Crystal  Symmetry  Case  Method  Remark  Result
tetragonal barium hafnium tin oxide Ba₃HfSn₂O₉  P4/mmm  -1% uniaxial strain parallel to [110]  PET-MAD-S 1.6 (machine-learned potential)  -  strain energy 1.083 meV per atom; uniaxial stress (tension positive) -2.494 GPa
GaSb-I  -  biaxially strained by +2% in the (001) plane, cell otherwise fixed  SevenNet-l3i5 (machine-learned potential)  -  strain energy 3.957 meV per atom; average in-plane stress (tensile positive) 1.042 GPa
tetragonal manganese platinum oxide Mn₃PtO  P4̄m2  +0.8% uniaxial strain parallel to [110]  MACE-MPA-0 (machine-learned potential)  doubtful  strain energy 0.179 meV per atom; uniaxial stress (tension positive) 0.462 GPa
tetragonal Cs₂Sn₂Cl₃Br₃  P4̄m2  +2.4% uniaxial strain parallel to [100]  DFT-PBE  -  strain energy 2.598 meV per atom; uniaxial stress (tension positive) 0.904 GPa
cubic Hg₄Se₃S  P4̄3m  +1.2% equibiaxial strain in (001)  DFT-PBEsol  -  strain energy 0.860 meV per atom; average in-plane stress (tensile positive) 0.439 GPa
BaYCu2O5  P4/mmm  -0.75% biaxial strain in the (001) plane  PET-OMAD-S (machine-learned potential)  -  strain energy 1.447 meV per atom; average in-plane stress (tensile positive) -2.581 GPa
tetragonal Na₂Ni₂CS  P4mm  -1% equibiaxial strain in (001)  PET-MAD-S 1.6 (machine-learned potential)  doubtful: it relaxed to a cell whose proportions differ from the given one's by over 8%  strain energy 0.901 meV per atom; average in-plane stress (tensile positive) -1.010 GPa
trigonal InGa₃Te₂Se₂  P3m1  biaxially strained by -2.4% in the (0001) plane, cell otherwise fixed  PBE+D3(BJ)  -  strain energy 10.53 meV per atom; average in-plane stress (tensile positive) -2.515 GPa
In2PAs  P-4m2  +3.6% shear strain between [110] and [001]  GFN1-xTB (tight binding)  -  strain energy 2.581 meV per atom; shear stress component 0.862 GPa
tetragonal Zn₄SnSiO₈  I4̄  -1% equibiaxial strain in (110)  DFT-PBEsol  -  strain energy 1.320 meV per atom; average in-plane stress (tensile positive) -1.691 GPa
wurtzite SiGe  P6₃mc  -1.2% uniaxial strain parallel to [112̄0]  Tersoff (force field)  -  strain energy 1.397 meV per atom; uniaxial stress (tension positive) -1.730 GPa
trigonal barium titanium niobium sulfide Ba₂TiNbS₆  P3̄m1  -2.4% uniaxial strain parallel to [11̄00]  DFT-PBEsol  -  strain energy 3.435 meV per atom; uniaxial stress (tension positive) -1.973 GPa
hexagonal BN  P6̄m2  +3% uniaxial strain parallel to [112̄0]  DFT (LDA)  -  strain energy 19.39 meV per atom; uniaxial stress (tension positive) 24.85 GPa
rhombohedral intermetallic LaIr₃  R3̄m  +0.8% equibiaxial strain in (0001)  PET-MAD-S 1.6 (machine-learned potential)  -  strain energy 1.813 meV per atom; average in-plane stress (tensile positive) 1.932 GPa
monoclinic AgHgAsS₃  Cc  -1.6% equibiaxial strain in (010)  DFT-r2SCAN  -  strain energy 2.388 meV per atom; average in-plane stress (tensile positive) -1.018 GPa
tetragonal In₂GaBAs₄  I4̄  biaxially strained by +2% in the (100) plane, cell otherwise fixed  PET-OMat-S (machine-learned potential)  -  strain energy 7.872 meV per atom; average in-plane stress (tensile positive) 2.585 GPa
tetragonal Cs₂AgSbI₆  P4/mmm  +2.4% equibiaxial strain in (100)  WC  doubtful  strain energy 5.630 meV per atom
NbVO5  Cm  -1.2% biaxial strain in the (001) plane  PET-MAD-S 1.6 (machine-learned potential)  -  strain energy 3.514 meV per atom; average in-plane stress (tensile positive) -3.499 GPa
Pb5Se3Te2  C2/m  -2.4% biaxial strain in the (0001) plane  PET-OMat-S (machine-learned potential)  -  strain energy 6.427 meV per atom; average in-plane stress (tensile positive) -1.379 GPa
orthorhombic barium hafnium titanium oxide Ba₃HfTi₂O₉  Amm2  -1.2% uniaxial strain parallel to [001]  DFT-r2SCAN  -  strain energy 1.445 meV per atom; uniaxial stress (tension positive) -2.565 GPa
orthorhombic intermetallic NiCu₃  Pmmm  -3.6% equibiaxial strain in (001)  DFT-PBE  doubtful  strain energy 24.94 meV per atom
hexagonal Mg₂LaTe₃F  P6̄m2  biaxially strained by +2.4% in the (0001) plane, cell otherwise fixed  DFT-PBEsol  -  strain energy 12.74 meV per atom; average in-plane stress (tensile positive) 3.334 GPa
orthorhombic intermetallic FePtNi₆  Pmm2  -1% equibiaxial strain in (001)  EAM (force field)  -  strain energy 1.913 meV per atom; average in-plane stress (tensile positive) -2.800 GPa
cubic SnSi₃C₄  P4̄3m  +1.6% uniaxial strain parallel to [111]  MACE-MPA-0 (machine-learned potential)  -  strain energy 3.338 meV per atom; uniaxial stress (tension positive) 5.689 GPa
orthorhombic SiGe₉  Imm2  biaxially strained by -1.5% in the (100) plane, cell otherwise fixed  GFN1-xTB (tight binding)  -  strain energy 5.779 meV per atom; average in-plane stress (tensile positive) -2.633 GPa
Hg₆Si₂O₇  -  freestanding sheet, +2.4% uniaxial strain along the shortest lattice vector, other dimensions fixed  DFT-PBE  -  strain energy 1.282 meV per atom; uniaxial stress (tension positive) 0.597 N/m
NaLaZr2O6  Imm2  +5.4% shear strain between [010] and [001]  DFT-PBE  -  strain energy 8.250 meV per atom; shear stress component 3.540 GPa
trigonal cesium rhodium copper carbide Cs₄RhCuC₄  P3̄m1  +1.5% equibiaxial strain in (112̄0)  vdW-DF  -  strain energy 4.634 meV per atom; average in-plane stress (tensile positive) 1.615 GPa
Ba3In2O6  I4/mmm  -2.4% uniaxial strain along [001]  DFT-PBEsol  -  strain energy 4.322 meV per atom; uniaxial stress (tension positive) -3.189 GPa
CdCl2  R-3m  +4.5% biaxial strain in the (0001) plane  PBE+D4  -  strain energy 18.97 meV per atom; average in-plane stress (tensile positive) 2.583 GPa
monoclinic SnGeSb₄Se₈  Cm  -1.5% equibiaxial strain in (010)  DFT-PBEsol  -  strain energy 3.952 meV per atom; average in-plane stress (tensile positive) -1.491 GPa
orthorhombic lead zirconium titanium oxide Pb₂ZrTiO₆  Pmm2  -2.25% equibiaxial strain in (001)  DFT-PBEsol  -  strain energy 6.594 meV per atom; average in-plane stress (tensile positive) -3.065 GPa